Simulation summary

## AlHf₃O (Cmcm)
r²SCAN+rVV10 results
ΔEf: -1.3 eV/atom

## AlCrCo₂ (Fm3̄m), (110) surface plane
r2SCAN results
non-dissociative NH₃ adsorption energy with the r2SCAN functional: -1.17 eV

## Nb₁₅Ba₈SbO₄₈ (Cm)
r²SCANh results
bandgap calculated with spin–orbit coupling (SOC): 3.57 eV
density: 5.61 g cm⁻³
energy above the lowest-energy combination of other phases: 26 meV per atom

## NiZnSb (F-43m), interstitial O
r2SCAN results
binding energy of a single interstitial O atom: 0.32 eV
relaxation volume of one O interstitial: 15.2 Å^3
net cell magnetic moment change ΔM for one added O atom: 0.00 μB

## ScAuO₂ (P6₃/mmc)
a fit to the RPA's screening (on r²SCAN's bands) results
range-separation parameter: 1.39 Å⁻¹

## Tl₆Hg (R3̄)
r²SCAN+rVV10 results
average volume per atom: 28 Å^3/atom

## MoNa₃O₄ (P2/c)
r²SCAN+U results
calculated electronic band gap: 0.9 eV

## magnesium germanium arsenide (MgGeAs₂) (I4̄2d), C atom occupying an As lattice site
the study of a defect (r²SCAN+rVV10, against HSE06's band edges) results
defect formation energy (DFE) with EF at the center of the band gap, under defect-favoring growth conditions: 2.24 eV

## Ta₃ZrC₄ (C2/m), (101) surface plane
r2SCAN results
work function: 3.4 eV

## 1T-vanadium disulfide (P3̄m1)
r²SCAN+rVV10 results
E_exf: 23.7 meV/Å^2

## lithium hafnate (Li₂HfO₃) (C2/c)
r2SCAN results
energy of the self-trapped electron level below the conduction band edge: 1.75 eV
energy gain on self-trapping of an excess electron: 0.32 eV

## HgTmKS₃ (Cmcm)
r²SCAN+rVV10 results
modulus of elasticity in shear: 16 GPa
modulus of elasticity in tension: 41 GPa